r2SCAN molecular dynamics predicts that the Si knock-on in SiC (P63mc) (4H polytype, on one of the polytype's inequivalent sites, bonded to 4 C, 192-atom cell at 0 K, kicked along [1 -0.61 -0.39 0.7], 33° from pointing at a bonded neighbour, on a line that passes 0.7 Å from the Si atom 3.0 Å ahead, one trajectory after a recoil of 81 eV) has a number of surviving C vacancies of 0.00, a number of surviving Si vacancies of 0.00, a residual misplaced atom count (interstitial, shifted or anti-site) of 1, a number of atoms that replaced another atom of the same element of 0.00 and a final distance of the primary recoil atom from its original lattice site of 0.0 Å.